MgTiO3, 2D slab | r2SCAN | calculated widest DOS gap near the Fermi level EF: 3.957 eV | calculated HOMO-LUMO gap: 3.957 eV
TaNbSb2 (010) [Imm2], d_slab = 9.3 Å | PBEsol | mean nearest-neighbour distance: 2.749 Å | film thickness (nucleus to nucleus): 7.826 Å | closest atom–atom distance: 2.603 Å
WMoSTe3 [P3m1], neutral V_{S} defect, 24-atom supercell, +2.4% in-plane biaxial strain, (0001)-oriented in the ordered crystal's frame, pure-element reservoirs | SevenNet-0 (machine-learned potential) (remark: doubtful: it includes the strain energy of another functional's geometry) | E_form: 2.88 eV
BaSrZrTiO6 [F-43m], neutral O_{i} defect, 30-atom supercell, elemental reference states | vdW-DF (remark: doubtful: it includes the strain energy of another functional's geometry) | E_form: 3.71 eV
WMo6 (110) [C2/m], d_slab = 13.0 Å | PBE | mean nearest-neighbour distance: 2.645 Å | film thickness (nucleus to nucleus): 12.01 Å | closest atom–atom distance: 2.530 Å
Ti2CSi (100) [Pmn2_1], d_slab = 7.5 Å | PBEsol (remark: doubtful: it includes the strain energy of another functional's geometry) | surface energy: 2.38 J/m2
Hf2Te2H3F [Fmmm] | PBEsol | DOS near EF (about ±0.4 eV): 0.279 states/eV per atom
SnSi3 (11-20) [R3m], 12.2 Å thick hydrogen-passivated film | PBE | IP: 4.54 eV
SrZn3Cu2 [P6/mmm] | PBEsol | DOS near EF (about ±0.4 eV): 0.477 states/eV per atom | maximum zone-centre vibrational frequency of the computational cell: 220.4 cm-1 | mixing energy relative to SrCu5 and SrZn5 in the P6/mmm structure: -24.03 meV/atom
ZrOSe (001) [P2_13], d_slab = 11.6 Å | PBE | E_vac − E_CBM: 3.03 eV
MgCd3O4 [P-43m], neutral H_{i} defect, 32 atoms/cell | PBEsol | largest displacement of a host atom: 0.435 Å
CdSnSb2 [R3m], In_{Sn} defect, 1 out of 7 | r2SCAN | DOS near EF (about ±0.4 eV): 0.212 states/eV per atom